compound  space group  case  functional  remark  result
the gas-phase reaction HfBr(OMe)3 → Hf(OMe)3 + Br  -  -  a collision-limit estimate on PBE0-D3(BJ)  not checked against measurements  common logarithm of an upper bound on the high-pressure-limit rate constant in s⁻¹ at 200 °C -30.4; common logarithm of an upper bound on the high-pressure-limit rate constant in s⁻¹ at 300 °C -21.8; common logarithm of an upper bound on the high-pressure-limit rate constant in s⁻¹ at 400 °C -15.7
amorphous indium gallium zinc oxide with an atomic ratio of In:Ga:Zn = 1:3:6  -  Ga atom (bonded to 4 O; 3.76 Å from the defect) at an O vacancy holding one H (charge -1; as H on metal; the missing O was bonded to 2 Ga and 1 Zn; nearest metals Ga at 1.8 Å, Zn at 2.0 Å, Ga at 2.4 Å, Zn at 2.5 Å and Zn at 3.1 Å)  DFT-r2SCAN  not checked against measurements; a learned potential made the glass; it may ionize in a larger cell; metals trap two of the electrons, and in HSE06 such forms are almost never as stable as charge +1; without the cell's charged background, about 0.2 eV higher per unit of positive charge; with the core hole its sign may differ  initial-state ΔBE(Ga 1s) vs. the Ga mean in the defect-free film -0.10 eV; defect-induced initial-state shift in the Ga 1s binding energy of the same atom -0.08 eV
gas-phase reaction Pb(NMe2)4 → PbH(NMe2)3 + MeN=CH2  -  -  ωB97M-V//PBE0-D3(BJ)  not checked against measurements  reaction enthalpy at 298 K 65.9 kJ mol⁻¹; Gibbs free energy of reaction at 298 K and 1 bar 10 kJ mol⁻¹; Gibbs free energy of reaction at 500 K and 1 bar -30 kJ mol⁻¹; Gibbs free energy of reaction at 700 K and 1 bar -70 kJ mol⁻¹
SiHBr3 adsorbed on the W(110) surface  -  -  rev-vdW-DF2  some starts fell apart, so it may be short-lived  adsorption-induced change in zero-point energy -0.02 eV; total net Bader charge summed over the adsorbate atoms -0.18 e; Δφ on adsorption at 1.14 nm² per adsorbate -1.05 eV; harmonic ν_max of the adsorbate 2110 cm⁻¹
fluorite CaF2  -  La_Ca, in the q = +1 charge state  DFT-r2SCAN  such values missed their lab check, which had only other elements  initial-state F 1s core-level shift (CLS) in binding energy vs. pristine bulk, mean over 8 atoms 2.4 Å from the defect centre 1.14 eV; initial-state Ca 2p core-level shift (CLS) in binding energy vs. pristine bulk, mean over 7 atoms 3.9 Å from the defect centre 0.53 eV
gaseous InMe(Me-amd)⁺  -  cation of: (N,N'-dimethylacetamidinato)(methyl)indium  ωB97M-V//ωB97X-D3(BJ)  -  multiplicity of the electronic ground state 1
CH3NHCH2CH2* → CH3NHCH2CH* + H* on Ni(111)  -  -  RPBE//rev-vdW-DF2  not checked against measurements  reaction energy at infinite separation of the adsorbed species 0.02 eV
amorphous In-Ga-Zn oxide (In:Ga:Zn = 1:2:1)  -  O atom (bonded to 1 In, 1 Ga and 2 Zn; to 1 Ga and 2 Zn without the defect; 3.64 Å from the defect) at interstitial H (charge +1; as a hydroxyl; nearest metals Zn at 2.4 Å, In at 2.6 Å, In at 2.6 Å, Ga at 2.9 Å and Ga at 3.0 Å)  LAK on r2SCAN geometries  such values missed their lab check; a learned potential made the glass  ¹⁷O QCC (C_Q) 3.39 MHz
TaV2 Laves phase  Fd-3m  crystal structure from r2SCAN  HSE06 + Boltzmann transport with a constant mean free path  the same calculation in r2SCAN missed its lab check  single-band carrier concentration at 295 K from the absolute value of the mean RH 1.62 ×10²² cm⁻³; Hall mobility per nanometre of carrier mean free path (T = 295 K) 3.60 cm2/V·s
CuCl2(001)  -  reaction Cu(PMe3)2* + 2 Cl* → Cu vacancy + CuCl2(PMe3)2(g) at a top Cu atom (originally bonded to 4 Cl), 1.67 nm² cell  rev-vdW-DF2//r2SCAN+rVV10  not checked against measurements; a lower magnetic state may exist; a state may be metastable; a structure isn't fully relaxed; another spin state is close in energy; includes a change of distant moments; its electronic state is in doubt  energy cost of releasing the etch product from the surface into the gas phase 2.67 eV
amorphous In2O3  -  metal with a share of the trapped electrons at interstitial H (charge -1; with two electrons trapped on metals)  LAK on r2SCAN geometries  such values missed their lab check, which had only other elements; a learned potential made the glass; most sites may ionize in a larger cell; some sites aren't minima in HSE06; most sites include a lasting rearrangement of the glass; most sites are probably less stable than at charge +1  mean abs(C_Q) of ¹¹⁵In bonded to 5 O (5 sites) 170 MHz
ScAl7N8  Cm  B on N's site, an ordered alloy, on the 2a site with 4 Al neighbours at a mean 1.94 Å  DD-RSH-CAM  -  d_min(B–Al), q = -1 2.04 Å; B off-site displacement, q = -1 0.06 Å; d_min(B–Al), q = -2 2.00 Å; B off-site displacement, q = -2 0.11 Å
the Σ13 (510)[001] symmetric tilt grain boundary in rock-salt MgO  -  -  DFT-r2SCAN  not checked against measurements  W_sep (work of separation) 1.10 J/m^2
a-InZnO (In:Zn = 5:1)  -  O atom (bonded to 3 In; 2.91 Å from the defect) at an O vacancy holding one H (charge +1; as H on metal; the missing O was bonded to 4 In; nearest metals In at 2.2 Å, In at 2.3 Å, In at 2.5 Å, In at 2.7 Å and Zn at 2.9 Å)  LAK on r2SCAN geometries  such values missed their lab check; a learned potential made the glass  ¹⁷O QCC (C_Q) 5.62 MHz
H-terminated Ge(111) (one H per surface Ge atom)  -  etch step (*Ge)3GeF + HCl(g) → (*Ge)2GeClF + *GeH (HCl breaking the Ge-Ge back bond), 1.25 nm² surface cell  transition-state theory on HSE06-D3(BJ)//r2SCAN+rVV10  r2SCAN+rVV10 missed its lab check on barriers  log10 of the forward rate per vacant site (s⁻¹) from the gas at a reactant partial pressure of 1 Torr and 25 °C -23.8; log10 of the forward rate per vacant site (s⁻¹) from the gas at a reactant partial pressure of 1 Torr and 250 °C -12.3; log10 of the forward rate per vacant site (s⁻¹) from the gas at a reactant partial pressure of 1 Torr and 600 °C -6.1; log10 of the rate constant in s⁻¹ for reaction from the adsorbed state at 25 °C -19.6; log10 of the rate constant in s⁻¹ for reaction from the adsorbed state at 250 °C -6.0; log10 of the rate constant in s⁻¹ for reaction from the adsorbed state at 600 °C 1.3
a-HfO2 slab with 6.7 surface OH per nm²  -  tetrakis(dimethylamido)hafnium adsorbed, 1.19 nm² supercell  optB88-vdW//r2SCAN+rVV10  not checked against measurements; includes a rearrangement of the surface; one patch of a glass that a learned potential made  adsorption energy of the intact molecule, negative when bound -2.04 eV
interstitial O in amorphous In-Ga-Zn oxide (In:Ga:Zn = 2:3:1)  -  at a site where it rests at charge 0 as a peroxide ion, with O bonded to Ga at 2.11 Å, In at 2.20 Å, In at 2.54 Å, and O bonded to Ga at 2.16 Å, In at 2.17 Å, In at 2.48 Å, Fermi level at the conduction band minimum, against ½O2  HISS  a learned potential made the glass; not checked against measurements, and a related check on crystals missed; a single hole may be bound too weakly; one site in one model; includes a lasting rearrangement of the glass; a lower form of another sort isn't counted  formation energy at charge -1 -0.46 eV
an isolated pair of neutral I and Xe atoms  -  lowest electronic state found, spin-unrestricted  scalar-relativistic r2SCAN  -  net number of unpaired spins at a separation of 1 Å 1; net number of unpaired spins at a separation of 1.1 Å 1; net number of unpaired spins at a separation of 1.2 Å 1; net number of unpaired spins at a separation of 1.3 Å 1; net number of unpaired spins at a separation of 1.4 Å 1; net number of unpaired spins at a separation of 1.5 Å 1
a-Al2O3 slab with 7.2 surface OH per nm²  -  methanesulfonic acid adsorbed, cell footprint 1.11 nm², gas pressure set to 10 Pa  transition-state theory on r2SCAN+rVV10  not checked against measurements; one patch of a glass that a learned potential made; the slab has a lower form  log10 of the equilibrium fractional coverage by the intact molecule at 250 °C, ignoring reactions -0.5
gaseous WCl5Br  -  -  PBE0-D3(BJ)  -  permanent electric dipole moment 0.29 D; ε_HOMO -8.76 eV; computed H-L gap 3.63 eV; zero-point vibrational energy (ZPVE) 20.1 kJ mol⁻¹; standard entropy S° at 298 K 439 J/(mol K); strongest infrared absorption peak, harmonic wavenumber 374 cm⁻¹
the reaction SiBrI* → SiBr* + I* on Si-terminated TaSi2(10-12)  -  -  harmonic transition-state theory on optB88-vdW//rev-vdW-DF2  the same calculation in rev-vdW-DF2 missed its lab check on barriers  decadic logarithm of the forward rate coefficient in s⁻¹ at 200 °C 12.3; decadic logarithm of the forward rate coefficient in s⁻¹ at 300 °C 12.4; decadic logarithm of the forward rate coefficient in s⁻¹ at 400 °C 12.4
gas-phase reaction RuCp(allyl)(CO) → RuCp(allyl) + CO  -  -  a collision-limit estimate on r2SCAN-D4//PBE0-D3(BJ)  not checked against measurements  common logarithm of an upper bound on the high-pressure-limit rate constant in s⁻¹ at 200 °C -7.6; common logarithm of an upper bound on the high-pressure-limit rate constant in s⁻¹ at 300 °C -3.1; common logarithm of an upper bound on the high-pressure-limit rate constant in s⁻¹ at 400 °C 0.1
Ru2Si  Pnma  freestanding 0.62 nm (001) film, slab of 10 atomic layers cleaved to leave Si 0.24 Å above the underlying Ru plane on each face  PBEsol + non-self-consistent spin-orbit coupling on rescaled r2SCAN geometries  -  density of states at the Fermi level 0.715 states/(eV atom)
amorphous indium gallium zinc oxide with an atomic ratio of In:Ga:Zn = 2:1:2  -  O atom (of a hydroxyl; neighbours Zn at 1.97 Å (which has 5 O), In at 2.25 Å (6 O); H at 0.983 Å; 0.98 Å from the defect) at interstitial H (charge +1; as a hydroxyl; nearest metals Ga at 2.3 Å, Zn at 2.5 Å, In at 2.5 Å, Ga at 2.6 Å and Zn at 2.9 Å)  r2SCAN with half a core hole  such values missed their lab check; a learned potential made the glass  O K-edge NEXAFS onset shift referenced to the same atom without the defect 1.84 eV; O K-edge absorption centroid shift relative to the same atom without the defect 1.34 eV
YAl2Si2  P-3m1  r2SCAN structure  LAK  -  Fermi velocity averaged over the Fermi surface 7.95 ×10⁵ m/s
a-InGaZnO4 model prepared by cooling at 3 K/ps  -  H atom (neighbours Ga at 1.53 Å (which has 3 O); nearest O at 2.24 and 2.69 Å) at an O vacancy holding two H (charge 0; as two H on metals; the missing O was bonded to 2 In and 1 Zn; nearest metals In at 2.0 Å, In at 2.1 Å, Zn at 2.2 Å, Ga at 2.9 Å and Zn at 3.3 Å)  DFT-r2SCAN  such values missed their lab check, which had only other elements; a learned potential made the glass  quadrupolar coupling C_Q(²H) 0.085 MHz; electric field gradient asymmetry parameter 0.07
aqueous equilibrium [Zr(OH)(H2O)6]³⁺ + H2O ⇌ [Zr(OH)2(H2O)6]²⁺ + H⁺  -  -  PBE0-D3(BJ)/SMD//B3LYP-D4 with 12 explicit outer waters  the same calculation in ωB97M-V/SMD missed its lab check; the method's mean absolute error on like measurements is 2.2 log units; a structure keeps a stray imaginary mode  pK_a at 25 °C 3.0
La on Hf's site in a stack of amorphous HfO2 between Ti3AlC(001) electrodes  -  2.7 Å from the electrode's outer plane at interface 1, at a site bonded to 1 Al + 5 O, 7.2×10¹³ per cm²  DFT-PBEsol  one site in one model; not checked against measurements  formation energy for an electron chemical potential equal to the electrode Fermi level, using double-hcp La and hcp Hf as elemental references -0.94 eV
Sb_2O≡Ga• centre near the interface of Al2O3 on Ga-terminated GaSb(001)  -  0.2 Å into the GaSb from interface 1, the upper cation-terminated (001) face of GaSb against Al2O3, total charge 0, reaction: Ga• + H2 → Ga-H + H  DFT-r2SCAN  one path at one site in one model; the released atom ends up bonded, not free; not checked against measurements  forward barrier height 1.24 eV
monocation [Mn(C2H4NO2)(H2O)4]⁺ in water solution  -  octahedral, sextet, ligand bound by 1 amine N and 1 carboxyl O; ligand, in any protonation state: glycinate  ωB97M-V/SMD//B3LYP-D4 with no outer waters  -  ε_HOMO -8.918 eV; LUMO level (possibly a diffuse orbital) 0.430 eV; Gibbs energy of solvation in a continuum solvent -434.5 kJ mol⁻¹; dipole moment (origin at the center of mass) 21.49 D
gas-phase dissociation Mg(iPr-amd) → Mg + iPr-amd  -  iPr-amd: N,N'-diisopropylacetamidinato  ωB97M-V//ωB97X-D3(BJ)  not checked against measurements  bond cleavage energy at 0 K 2.28 eV
amorphous In-Ga-Zn oxide (In:Ga:Zn = 5:1:6)  -  Zn atom (bonded to 4 O; 3.97 Å from the defect) at an O vacancy holding one H (charge -1; as H on metal; the missing O was bonded to 2 In and 2 Zn; nearest metals Zn at 1.8 Å, In at 2.0 Å, Zn at 2.3 Å, In at 2.7 Å and In at 3.7 Å)  LAK on r2SCAN geometries  such values missed their lab check; a learned potential made the glass; it may ionize in a larger cell; metals trap two of the electrons, and in HSE06 such forms are almost never as stable as charge +1  ⁶⁷Zn quadrupolar coupling constant C_Q -22.9 MHz